DFT results

| compound | system | functional | remark | result |
|---|---|---|---|---|
| hydroxylated monoclinic HfO2(-111) surface (2.3 terminal OH/nm², 2.3 bridging OH/nm²) | surface O atom (bonded to 2 Hf, and to Zr of the adsorbate; 0.7 Å below the adsorbate-free surface's top heavy atom) beside the adsorbed product of the step O-H* + O-Zr(NMe2)3* → (O)2Zr(NMe2)2* + HNMe2 (earlier: Zr(NMe2)4 binds at O-H and loses NMe2 as HNMe2), adsorbed at an areal density of 0.76/nm² | PBEsol ΔSCF on r²SCAN+rVV10 geometries | its lab check passed, but had no case like this; the product may have lower forms | binding energy Eb of the oxygen 1s level with respect to the vacuum level of the surface without adsorbates (calibrated to one measured line) 534.90 eV; O 1s core-level shift with respect to the substrate line -0.45 eV |
| low quartz (SiO2) | C(O)–K(i), charge +1, spin 1, about C1 symmetry, nucleus: C with 2 Si at 1.82 Å and 1 K at 2.75 Å, part of the defect and with the most spin | PBEsol on HSE06 geometries | - | ¹³C isotropic hyperfine parameter a_iso 83.2 MHz; dipolar part of the ¹³C hyperfine interaction, (A∥ − A_iso)/2 -35.2 MHz; atomic spin population (Voronoi partitioning) 1.616 electrons |